formula  functional  log10 of the specific contact resistivity in Ω·cm²
wide sample 3 of an amorphous Ti₀.₅₀(Si,Ge)0.50 contact to Si₀.₅Ge₀.₅ with P inserted in a void within the film (site 1, next to 1 Ti, 3 Ge and 3 Si)  a tunnelling model on r²SCAN (VASP, unrelaxed)  -9.06
P for Si in plane 4 (site 1, with 4 Si as neighbours) at a contact of amorphous Ti0.33Si0.67 on Si, sample 3  a tunnelling model on HSE06 + spin-orbit coupling  -9.50
indium dopant replacing silicon at site 4 of atomic plane 3 (coordinated by 4 Si) at the interface between silicon and amorphous Ti₀.₅₀Si₀.₅₀, sample 14  a tunnelling model on HSE06 + spin-orbit coupling  -8.72
B for Si in plane 5 (site 1, with 4 Si as neighbours) at a contact of amorphous Ti0.50Si0.50 on Si, sample 1  a tunnelling model on r²SCAN (VASP, relaxed, k points: 4)  -9.34
arsenic dopant replacing silicon at site 1 of atomic plane 2 (coordinated by 4 Si) at the interface between silicon and amorphous Ti₀.₃₃Si₀.₆₇, sample 2  a tunnelling model on r²SCAN (VASP, relaxed)  -9.30
aluminum dopant replacing silicon at film site 1, next to 2 Ti and 4 Si atoms, in sample 6 of an amorphous Ti₀.₅₀Si₀.₅₀ contact to silicon  a tunnelling model on r²SCAN (VASP, relaxed)  -8.82